First-principles data

According to DFT (r2SCAN), Sn₃TeSe₅ (P3m1) has a DOS within ~0.2 eV of EF of 0.120 states/eV per atom. According to DFT (LDA), Mo₃As (Pm3̄n) (remark: doubtful) has a DOS within ~0.2 eV of EF of 0.640 states/eV per atom. According to DFT (r2SCAN), WCu6Sn (P4/mmm) has a DOS within ~0.2 eV of EF of 0.348 states/eV per atom. At the hybrid DFT (HSE06) level, Mg₃Al (Fm3̄m) shows a DOS within ~0.2 eV of EF of 0.349 states/eV per atom and a mean Fermi speed of 12.39 10⁵ m/s.